Computed values

Crystal & Symmetry & Method & Remark & Formation energy per atom [eV atom⁻¹] \\
\hline
RbLiBr2 & Immm & r2SCAN meta-GGA & - & -1.96 \\
Mg2InBi & Pmmn & HSE06 hybrid DFT & doubtful: it includes the strain energy of another functional's geometry & -0.09 \\